Calculated properties

[a mean-field microkinetic model on RPBE//rev-vdW-DF2 (worse than guessing on published processes)] thermal ALD of NiSi on Ni/Si-terminated NiSi(111) from NiCp(NO), then SiCl4, then H2, doses: 10 Pa for 2 s then 100 Pa for 10 s then 100 Pa for 10 s, with 5 s purges (remark: this model missed its lab check; the model has no sink for the precursor's carbon, so any that stays limits growth; saturation is unsure, as dense layers rebuild the surface; no growth of NiSi, with solid C favoured; that may be false, as this functional puts deposition too far uphill; not yet steady): net growth per cycle (GPC) of Ni at 300 °C = 0.13 atoms/nm², net growth per cycle (GPC) of Si at 300 °C = 0.00 atoms/nm²
[a mean-field microkinetic model on RPBE//rev-vdW-DF2 (worse than guessing on published processes)] thermal ALD of NiSi2 on Si-terminated NiSi2(111) from Ni(dmap)2, then SiH4, then H2, doses: 10 Pa for 2 s then 100 Pa for 10 s then 100 Pa for 10 s, with 5 s purges, dmap: 1-dimethylamino-2-propoxide (remark: this model missed its lab check; growth from the precursor alone may be false; the model has no sink for the precursor's carbon, so any that stays limits growth; saturation is unsure, as dense layers rebuild the surface; no growth of NiSi2; that may be false, as this functional puts deposition too far uphill): net growth per cycle (GPC) of Ni at 400 °C = 0.00 atoms/nm², net growth per cycle (GPC) of Si at 400 °C = 0.00 atoms/nm²
[a mean-field microkinetic model on rev-vdW-DF2 (worse than guessing on published processes)] thermal ALD of Ni2Si on Ni-terminated δ-Ni2Si(100) (axes b < a < c) from NiCp(NO), then Si2H6, doses: 10 Pa for 2 s then 100 Pa for 10 s, with 5 s purges (remark: this model missed its lab check; the precursor already loosens a ligand as it lands; the model has no sink for the precursor's carbon, so any that stays limits growth; saturation is unsure, as dense layers rebuild the surface; self-limited growth, off the film's composition, with solid SiC favoured): net growth per cycle (GPC) of Ni at 200 °C = 5.3 atoms/nm², net growth per cycle (GPC) of Si at 200 °C = 11 atoms/nm²